AlZnMgNaS4 (I-4, No. 82) by r2SCAN -> average volume per atom 22 Å^3/atom
1L-HfS2/1L-MoSSe by HSE06 with r2SCAN's spin-orbit shift -> calculated band gap of MoSSe 1.94 eV, calculated band gap of HfS2 2.01 eV
rhombohedral CaGa2As2 (10-14)/trigonal AgScSe2 (10-12) junction by r2SCAN+rVV10 -> ideal work of separation (W_sep) 1.08 J/m², shortest nearest-neighbor distance across the interface 2.50 Å, potential step due to the interface dipole -0.768 eV
film of cubic TaN (100) on orthorhombic CaZrO3 (100) by r2SCAN+rVV10 with HSE06 band edges (remark: this method failed a lab check: a barrier's change between two metals on one substrate) -> barrier height ΦBn 1.01 eV, barrier height ΦBp 4.62 eV
cubic Ir (111)/rhombohedral IrF3 (01-12) junction by r2SCAN+rVV10 -> shortest nearest-neighbor distance across the interface 2.03 Å, potential step due to the interface dipole -1.81 eV
fcc Cu (111)/cubic BAs (111)A junction, lattice match 2 by r2SCAN+rVV10 (remark: this method failed a lab check: work of separation) -> ideal work of separation (W_sep) 2.39 J/m²
cubic Ar (100)/tetragonal KAlF4 (001) heterojunction by r2SCAN+rVV10 with HSE06 band edges -> barrier height for holes going from Ar to KAlF4 -2.97 eV, barrier height for electrons going from KAlF4 to Ar -2.26 eV
orthorhombic SrH2 (100)/cubic ZnS (110) heterojunction by r2SCAN+rVV10 with HSE06 band edges -> barrier height for holes going from SrH2 to ZnS -0.658 eV, barrier height for electrons going from ZnS to SrH2 0.149 eV
Bi2Cd2O7 (Fd-3m) by HSE06 -> calculated E_gap 0.4 eV
cubic MgAl2O4 (100)/L-Mg2NF (001) heterojunction by r2SCAN+rVV10 with HSE06 band edges -> barrier height for holes going from MgAl2O4 to Mg2NF -2.52 eV, barrier height for electrons going from Mg2NF to MgAl2O4 1.08 eV
Ba3TiO6 (R3c, No. 161) by r2SCAN -> calculated direct gap Eg^dir 4.24 eV
tetragonal ZnSnAs2 (101)/trigonal Te (10-10) heterojunction by r2SCAN+rVV10 with HSE06 band edges -> barrier height for holes going from ZnSnAs2 to Te 0.145 eV, barrier height for electrons going from Te to ZnSnAs2 0.377 eV
cubic AlP (100)/hexagonal ZnO (11-20) junction by r2SCAN+rVV10 -> ideal work of separation (W_sep) 2.88 J/m², shortest nearest-neighbor distance across the interface 1.79 Å, potential step due to the interface dipole 1.72 eV
rutile RuO2 (110)/cubic Li2Te (110) junction by r2SCAN+rVV10 -> shortest nearest-neighbor distance across the interface 1.91 Å, potential step due to the interface dipole 0.372 eV
cubic NaCl (100)/orthorhombic GeSe (001) junction, lattice match 3 by r2SCAN+rVV10 -> ideal work of separation (W_sep) 0.135 J/m², shortest nearest-neighbor distance across the interface 3.16 Å, potential step due to the interface dipole -0.104 eV
CrB (Cmcm, No. 63) by r2SCAN -> modulus of elasticity in shear 239 GPa, modulus of elasticity 560 GPa
β-(AlxGa1−x)2O3 (x = 0.125)–β-(AlxGa1−x)2O3 (x = 0.75) heterointerface, coherently strained to (010)-oriented β-Al1.5Ga0.5O3 by a dielectric-dependent hybrid + SOC (remark: this method failed a lab check: barrier for holes) -> barrier height for holes going from β-Al0.25Ga1.75O3 to β-Al1.5Ga0.5O3 0.200 eV
cubic SrCl2 (110)/rhombohedral RbSmO2 (10-14) junction by r2SCAN+rVV10 -> ideal work of separation (W_sep) 0.577 J/m², shortest nearest-neighbor distance across the interface 2.39 Å, potential step due to the interface dipole 1.08 eV
trigonal MgBr2 (0001)/rhombohedral RbLuS2 (0001) junction by r2SCAN+rVV10 -> ideal work of separation (W_sep) 0.150 J/m², shortest nearest-neighbor distance across the interface 3.70 Å, potential step due to the interface dipole 0.790 eV
ZnSe–MgS1−xTex (x = 0.0625) heterointerface, coherently strained to (110)-oriented GaAs by HSE06 + SOC -> barrier height for electrons going from ZnSe to MgS0.9375Te0.0625 0.565 eV, barrier height for holes going from ZnSe to MgS0.9375Te0.0625 0.761 eV, calculated band gap of ZnSe 2.32 eV, calculated band gap of MgS0.9375Te0.0625 3.64 eV
ScSi on Cd2SeTe(001) by r2SCAN -> specific interfacial energy -0.335 J/m²
Fm-3m Au(111) on Cmc21 MoP2(010), fit 3 by r2SCAN+rVV10 -> ideal work of separation (W_sep) 1.53 J/m², shortest nearest-neighbor distance across the interface 2.31 Å, contact potential difference 0.363 eV
trigonal MgCl2 (0001)/zinc-blende AlSb (110) heterojunction by r2SCAN+rVV10 with HSE06 band edges -> barrier height for holes going from MgCl2 to AlSb -3.91 eV, barrier height for electrons going from AlSb to MgCl2 1.53 eV
fcc Pt (100)/cubic RbI (100) junction by r2SCAN+rVV10 -> shortest nearest-neighbor distance across the interface 2.70 Å, potential step due to the interface dipole 2.76 eV
cubic BaF2 (111)/α-Mg3Sb2 (0001) junction, lattice match 2 by r2SCAN+rVV10 -> ideal work of separation (W_sep) 0.826 J/m², shortest nearest-neighbor distance across the interface 1.92 Å, potential step due to the interface dipole -1.32 eV
Te2SeO7 (Pmn21, No. 31) by r2SCAN+rVV10 -> adhesion energy per unit area on Ag(001) calculated with r2SCAN+rVV10 0.65 J/m², γ_int with Ag(001) (r²SCAN+rVV10) 0.98 J/m², adhesion-to-cohesion ratio for contact with silver (001) at the r²SCAN-rVV10 level 0.25
MgHf3N (Pm-3m), (111) surface by r2SCAN -> surface energy γ 1.8 J/m²
cubic Ba3SnO (100)/tetragonal InBi (001) junction by r2SCAN+rVV10 -> ideal work of separation (W_sep) 1.12 J/m², shortest nearest-neighbor distance across the interface 3.45 Å, contact potential difference -1.83 eV
cubic CsF (100)/orthorhombic SrN6 (001) heterojunction by r2SCAN+rVV10 with HSE06 band edges -> barrier height for holes going from CsF to SrN6 -0.749 eV, barrier height for electrons going from SrN6 to CsF 1.68 eV
bcc V (110)/hexagonal GaN (10-10) junction by r2SCAN+rVV10 (remark: this method failed a lab check: work of separation) -> ideal work of separation (W_sep) 3.46 J/m²
P4/nmm LaOF(101) on P63mc CdS(10-10) by r2SCAN+rVV10 with HSE06 band edges -> barrier height for holes going from LaOF to CdS -1.29 eV, barrier height for electrons going from CdS to LaOF 2.92 eV
Yb/BeTe (001) by r2SCAN with HSE06 band edges (remark: this method failed a lab check: a barrier's change between two contacts on one III–V crystal; this method failed a lab check: a barrier's change between two nitrides or other such compounds on Si or Ge) -> barrier height ΦBn 0.669 eV, barrier height ΦBp 1.74 eV